Relaxed structures from a DFT study of one Ni atom on free-standing pristine monolayer 1T-PtSe2

They can include metastable forms and reference structures, such as a clean host or a free molecule. Learned potentials proposed many of the starting structures, and made any amorphous part.

A slab (16 Pt and 32 Se atoms), relaxed in r2SCAN+rVV10:
48
Lattice="14.737 0 0 -7.3685 12.7626 0 0 0 17" pbc="T T F"
Se 0.901 2.652 7.173
Se 4.59 2.654 7.172
Se 8.27 2.655 7.172
Se 11.958 2.652 7.173
Se -0.939 5.844 7.173
Se 2.746 5.844 7.174
Se 6.43 5.842 7.173
Se 10.114 5.844 7.173
Se -2.78 9.034 7.173
Se 0.903 9.034 7.173
Se 4.588 9.037 7.173
Se 8.272 9.037 7.173
Se -4.624 12.224 7.173
Se -0.939 12.225 7.173
Se 2.747 12.224 7.173
Se 6.43 12.225 7.176
Pt 2.746 1.59 8.497
Pt 6.43 1.589 8.501
Pt 10.114 1.59 8.497
Pt 13.798 1.589 8.502
Pt 0.903 4.78 8.5
Pt 4.588 4.78 8.501
Pt 8.272 4.78 8.501
Pt 11.956 4.78 8.5
Pt -0.939 7.971 8.5
Pt 2.746 7.971 8.5
Pt 6.43 7.97 8.497
Pt 10.114 7.971 8.5
Pt -2.781 11.162 8.499
Pt 0.904 11.162 8.499
Pt 4.588 11.162 8.502
Pt 8.272 11.162 8.502
Se 0.907 0.527 9.827
Se 4.587 0.526 9.825
Se 8.273 0.526 9.825
Se 11.953 0.527 9.827
Se -0.939 3.717 9.827
Se 2.745 3.716 9.825
Se 6.43 3.717 9.828
Se 10.114 3.716 9.825
Se -2.781 6.907 9.826
Se 0.904 6.907 9.826
Se 4.588 6.908 9.826
Se 8.271 6.908 9.826
Se -4.622 10.098 9.826
Se -0.939 10.098 9.826
Se 2.745 10.098 9.826
Se 6.43 10.095 9.828
